## In₂HfGeTe₆ [P3, No. 143]
r²SCAN+rVV10 results
calculated density: 6.48 g/cc
decomposition energy (negative if stable): 68 meV atom⁻¹
cohesive energy Ec: 3.56 eV/atom

## YAu₂InSe₅ [P1, No. 1]
r²SCAN+rVV10 results
atomic volume: 26.7 Å³/atom